Simulation summary

At the r²SCAN level, S on N's site next to Si on B's site in BN (space group F-43m) (charge 0, Cs symmetry, atom: the defect's Si, with 3 N, 1 B and 1 S as neighbours) (remark: may depend on the cell's size and k-points) shows an on-site force constant along the stiffest axis (all other atoms fixed) of 50.6 eV/Å², a middle eigenvalue of the on-site force-constant matrix with all other atoms held fixed of 39.9 eV/Å² and a minimum principal value of the onsite force-constant tensor Φ$_{ii}$ (all other atoms clamped) of 36.8 eV/Å².
According to r²SCAN, a pair made of a N-for-O substitution and a N-for-O substitution (NO–NO) in argutite (germanium oxide) (charge +2, C1 symmetry, atom: the other of the defect's two N, with 1 N and 1 Ge as neighbours) has an on-site force constant along the stiffest axis (all other atoms fixed) of 67.8 eV/Å², a middle eigenvalue of the on-site force-constant matrix with all other atoms held fixed of 29.4 eV/Å² and a minimum principal value of the onsite force-constant tensor Φ$_{ii}$ (all other atoms clamped) of 10.7 eV/Å².